Computed values

[r²SCAN+rVV10] α-cristobalite SiO2(101) with 4.9 single silanols per nm², band of the antisymmetric Mo-Cl stretch of Cl bonded to Mo (one mode per cell) at the reacting site after the step O-MoCl4* + AlEt3 → O-MoEtCl3* + AlEt2Cl (earlier: MoCl5 binds at O-H and loses Cl as HCl), 1.6 nm² cell (remark: not checked against measurements; the product may have lower forms; less sure, as it couples to atoms that were held): out-of-plane IR intensity per cell = 7.0 km/mol